crystal; space group; theory; electronic band gap Eg at the r²SCAN+SOC level [eV]; observed
LaLuO3 (lanthanum lutetium oxide); #161; r²SCAN with spin-orbit coupling; 4.43; LaLuO3 (perovskite, Pnma): optical gap 5.6 eV